First-principles data

Ni-doped Σ3 (111)[1-10] coherent twin grain boundary of fcc Rh, Rh-site substitution, solute areal density 1.33 nm⁻² by LDA (remark: the functionals differ on the solute's moment) → magnetic moment of the Ni solute 0.00 μB